Calculated properties

- low-density non-crystalline InGaZnO$_{4}$ (mass density 4.75 g/cm³), O atom (neighbours Ga at 1.81 Å (which has 4 O), In at 2.09 Å (5 O), Zn at 2.18 Å (5 O), In at 2.41 Å (5 O)), defect-free, melt-quenched sample 8, broadened by 1 eV, energy scale aligned to the experimental peak of ZnO: r2SCAN with a full core hole (remark: not checked against measurements; a learned potential made the glass) O K-edge σ$_{abs}$ at peak 1 of 2 1.04 Mb, maximum cross-section σ$_{max}$ of O K-edge absorption peak 2 of 2 0.75 Mb
- amorphous oxide with a metal composition of In:Ga:Zn = 2:1:1, O atom (neighbours Ga at 1.85 Å (which has 3 O), Zn at 1.93 Å (5 O), In at 2.07 Å (5 O); 2.33 Å from the defect) at an O vacancy (charge 0; the missing O was bonded to 1 In and 2 Ga; nearest metals Ga at 1.1 Å, Ga at 1.7 Å, In at 2.6 Å, In at 3.0 Å and Zn at 3.3 Å), spectral broadening 1 eV, measured ZnO peak used as the energy calibration standard: r2SCAN with half a core hole (remark: not checked against measurements; a learned potential made the glass) O K-edge σ$_{abs}$ at peak 1 of 5 0.60 Mb, maximum cross-section σ$_{max}$ of O K-edge absorption peak 2 of 5 0.93 Mb, O K-edge XANES peak cross-section (peak 3 of 5) 0.81 Mb, O K-edge NEXAFS peak height (absolute cross section, 4th of 5 peaks) 0.96 Mb, O K-edge NEXAFS peak height (absolute cross section, 5th of 5 peaks) 0.62 Mb
- amorphous oxide with a metal composition of In:Ga:Zn = 2:3:1, O atom (neighbours Ga at 1.84 Å (which has 5 O), Ga at 1.85 Å (4 O), In at 2.07 Å (6 O)), defect-free, melt-quenched sample 6, broadened by 1 eV, energy scale aligned to the experimental peak of ZnO: LAK with a full core hole on r2SCAN geometries (remark: not checked against measurements; a learned potential made the glass) O K-edge σ$_{abs}$ at peak 1 of 4 0.82 Mb, maximum cross-section σ$_{max}$ of O K-edge absorption peak 2 of 4 0.85 Mb, O K-edge XANES peak cross-section (peak 3 of 4) 0.94 Mb, O K-edge NEXAFS peak height (absolute cross section, 4th of 4 peaks) 0.62 Mb
- amorphous oxide with a metal composition of In:Ga:Zn = 1:4:1, O atom (neighbours Ga at 1.87 Å (which has 5 O), Ga at 1.92 Å (5 O), In at 2.10 Å (5 O)), defect-free, melt-quenched sample 8, broadened by 1 eV, energy scale aligned to the experimental peak of ZnO: LAK with a full core hole on r2SCAN geometries (remark: not checked against measurements; a learned potential made the glass) O K-edge σ$_{abs}$ at peak 1 of 2 1.11 Mb, maximum cross-section σ$_{max}$ of O K-edge absorption peak 2 of 2 0.95 Mb
- amorphous indium gallium oxide with an atomic In:Ga ratio of 3:1, O atom (of a hydroxyl; neighbours In at 2.13 Å (which has 6 O), Ga at 2.20 Å (5 O), In at 2.25 Å (6 O); H at 0.974 Å; 0.97 Å from the defect) at interstitial H (charge +1; as a hydroxyl; nearest metals Ga at 2.2 Å, In at 2.6 Å, In at 2.6 Å, In at 2.7 Å and In at 2.7 Å), spectral broadening 1 eV, measured ZnO peak used as the energy calibration standard: r2SCAN with a full core hole (remark: not checked against measurements; a learned potential made the glass) O K-edge σ$_{abs}$ at peak 1 of 5 1.33 Mb, maximum cross-section σ$_{max}$ of O K-edge absorption peak 2 of 5 0.80 Mb, O K-edge XANES peak cross-section (peak 3 of 5) 0.70 Mb, O K-edge NEXAFS peak height (absolute cross section, 4th of 5 peaks) 0.74 Mb, O K-edge NEXAFS peak height (absolute cross section, 5th of 5 peaks) 0.59 Mb
- amorphous gallium zinc oxide with an atomic Ga:Zn ratio of 1:2, O atom (neighbours Ga at 1.86 Å (which has 4 O), Zn at 2.01 Å (4 O), Zn at 2.01 Å (4 O), Zn at 2.18 Å (4 O); 2.73 Å from the defect) at an O vacancy (charge +2; the missing O was bonded to 4 Zn; nearest metals Zn at 2.1 Å, Zn at 2.4 Å, Zn at 2.5 Å, Zn at 2.9 Å and Ga at 3.0 Å), spectral broadening 1 eV, measured ZnO peak used as the energy calibration standard: LAK with a full core hole on r2SCAN geometries (remark: not checked against measurements; a learned potential made the glass; includes a lasting rearrangement of the glass) O K-edge σ$_{abs}$ at peak 1 of 4 1.01 Mb, maximum cross-section σ$_{max}$ of O K-edge absorption peak 2 of 4 1.11 Mb, O K-edge XANES peak cross-section (peak 3 of 4) 0.42 Mb, O K-edge NEXAFS peak height (absolute cross section, 4th of 4 peaks) 0.35 Mb
- amorphous indium zinc oxide with an atomic In:Zn ratio of 1:2, O atom (neighbours Zn at 2.01 Å (which has 5 O), Zn at 2.03 Å (4 O), Zn at 2.12 Å (4 O), In at 2.13 Å (6 O)), defect-free, melt-quenched sample 7, broadened by 1 eV, energy scale aligned to the experimental peak of ZnO: LAK with a full core hole on r2SCAN geometries (remark: not checked against measurements; a learned potential made the glass) O K-edge σ$_{abs}$ at peak 1 of 2 1.23 Mb, maximum cross-section σ$_{max}$ of O K-edge absorption peak 2 of 2 0.53 Mb
- amorphous In-Ga-Zn oxide (In:Ga:Zn = 1:3:6), O atom (neighbours Ga at 1.90 Å (which has 4 O), Zn at 1.97 Å (4 O), Zn at 2.02 Å (4 O), Zn at 2.09 Å (4 O); 1.88 Å from the defect) at an O vacancy (charge +2; the missing O was bonded to 1 Ga and 2 Zn; nearest metals Zn at 1.8 Å, Ga at 2.4 Å, Zn at 2.5 Å, Zn at 2.7 Å and Ga at 2.8 Å), 1 eV broadening, energy scale calibrated to ZnO's measured peak: r2SCAN with a full core hole (remark: not checked against measurements; a learned potential made the glass; includes a lasting rearrangement of the glass) O K-edge σ$_{abs}$ at peak 1 of 2 1.32 Mb, maximum cross-section σ$_{max}$ of O K-edge absorption peak 2 of 2 0.66 Mb
- amorphous indium gallium oxide with an atomic In:Ga ratio of 2:1, mean spectrum of 8 random O atoms, defect-free, melt-quenched sample 3, broadened by 1 eV, energy scale aligned to the experimental peak of ZnO: LAK with a full core hole on r2SCAN geometries (remark: not checked against measurements; a learned potential made the glass) O K-edge σ$_{abs}$ at peak 1 of 2 0.92 Mb, maximum cross-section σ$_{max}$ of O K-edge absorption peak 2 of 2 0.69 Mb
- amorphous oxide with a metal composition of In:Ga:Zn = 5:1:3, O atom (neighbours Zn at 1.91 Å (which has 4 O), In at 2.00 Å (4 O), In at 2.02 Å (5 O)), defect-free, melt-quenched sample 5, broadened by 1 eV, energy scale aligned to the experimental peak of ZnO: LAK with a full core hole on r2SCAN geometries (remark: not checked against measurements; a learned potential made the glass) O K-edge σ$_{abs}$ at peak 1 of 4 0.65 Mb, maximum cross-section σ$_{max}$ of O K-edge absorption peak 2 of 4 0.86 Mb, O K-edge XANES peak cross-section (peak 3 of 4) 0.99 Mb, O K-edge NEXAFS peak height (absolute cross section, 4th of 4 peaks) 0.40 Mb
- amorphous indium zinc oxide with an atomic In:Zn ratio of 5:1, O atom (neighbours In at 1.99 Å (which has 4 O), In at 2.15 Å (5 O), In at 2.21 Å (5 O); 1.94 Å from the defect) at an O vacancy (charge +2; the missing O was bonded to 3 In; nearest metals In at 1.9 Å, In at 2.0 Å, In at 2.2 Å, In at 3.7 Å and In at 3.9 Å), spectral broadening 1 eV, measured ZnO peak used as the energy calibration standard: r2SCAN with a full core hole (remark: not checked against measurements; a learned potential made the glass) O K-edge σ$_{abs}$ at peak 1 of 3 0.94 Mb, maximum cross-section σ$_{max}$ of O K-edge absorption peak 2 of 3 0.66 Mb, O K-edge XANES peak cross-section (peak 3 of 3) 0.58 Mb
- amorphous oxide with a metal composition of In:Ga:Zn = 5:1:6, O atom (neighbours Zn at 1.90 Å (which has 3 O), Zn at 1.91 Å (3 O), Zn at 1.98 Å (5 O), In at 2.23 Å (5 O); 3.08 Å from the defect) at an O vacancy (charge +2; the missing O was bonded to 4 Zn; nearest metals Zn at 2.5 Å, Zn at 2.6 Å, Zn at 2.6 Å, Zn at 2.9 Å and Zn at 3.0 Å), spectral broadening 1 eV, measured ZnO peak used as the energy calibration standard: r2SCAN with a full core hole (remark: not checked against measurements; a learned potential made the glass) O K-edge σ$_{abs}$ at peak 1 of 4 0.94 Mb, maximum cross-section σ$_{max}$ of O K-edge absorption peak 2 of 4 0.89 Mb, O K-edge XANES peak cross-section (peak 3 of 4) 0.71 Mb, O K-edge NEXAFS peak height (absolute cross section, 4th of 4 peaks) 0.52 Mb
- amorphous gallium zinc oxide with an atomic Ga:Zn ratio of 2:1, O atom (neighbours Ga at 1.82 Å (which has 4 O), Ga at 1.89 Å (5 O), Zn at 2.09 Å (4 O)), defect-free, melt-quenched sample 3, broadened by 1 eV, energy scale aligned to the experimental peak of ZnO: r2SCAN with half a core hole (remark: not checked against measurements; a learned potential made the glass) O K-edge σ$_{abs}$ at peak 1 of 4 1.15 Mb, maximum cross-section σ$_{max}$ of O K-edge absorption peak 2 of 4 0.90 Mb, O K-edge XANES peak cross-section (peak 3 of 4) 0.65 Mb, O K-edge NEXAFS peak height (absolute cross section, 4th of 4 peaks) 0.60 Mb
- amorphous In2O3, O atom (neighbours In at 2.15 Å (which has 5 O), In at 2.22 Å (6 O), In at 2.23 Å (5 O), In at 2.33 Å (6 O)), defect-free, quenched sample 5, 1 eV broadening, energy scale calibrated to ZnO's measured peak: LAK with a full core hole on r2SCAN geometries (remark: not checked against measurements; a learned potential made the glass) O K-edge σ$_{abs}$ at peak 1 of 3 1.32 Mb, maximum cross-section σ$_{max}$ of O K-edge absorption peak 2 of 3 0.57 Mb, O K-edge XANES peak cross-section (peak 3 of 3) 0.46 Mb
- amorphous In-Zn oxide (In:Zn = 1:3), O atom (of a hydroxyl; neighbours Zn at 2.01 Å (which has 4 O), Zn at 2.01 Å (5 O), Zn at 2.04 Å (4 O); H at 0.971 Å; 0.97 Å from the defect) at interstitial H (charge +1; as a hydroxyl; nearest metals Zn at 2.2 Å, Zn at 2.3 Å, Zn at 2.5 Å, Zn at 2.7 Å and Zn at 2.7 Å), 1 eV broadening, energy scale calibrated to ZnO's measured peak: r2SCAN with half a core hole (remark: not checked against measurements; a learned potential made the glass) O K-edge σ$_{abs}$ at peak 1 of 4 0.96 Mb, maximum cross-section σ$_{max}$ of O K-edge absorption peak 2 of 4 1.11 Mb, O K-edge XANES peak cross-section (peak 3 of 4) 1.14 Mb, O K-edge NEXAFS peak height (absolute cross section, 4th of 4 peaks) 0.63 Mb
- amorphous In-Ga oxide (In:Ga = 1:1), O atom (neighbours In at 2.01 Å (which has 6 O), Ga at 2.02 Å (5 O), In at 2.26 Å (7 O), In at 2.29 Å (6 O)), defect-free, quenched sample 8, 1 eV broadening, energy scale calibrated to ZnO's measured peak: r2SCAN with a full core hole (remark: not checked against measurements; a learned potential made the glass) O K-edge σ$_{abs}$ at peak 1 of 4 0.96 Mb, maximum cross-section σ$_{max}$ of O K-edge absorption peak 2 of 4 0.69 Mb, O K-edge XANES peak cross-section (peak 3 of 4) 0.72 Mb, O K-edge NEXAFS peak height (absolute cross section, 4th of 4 peaks) 0.72 Mb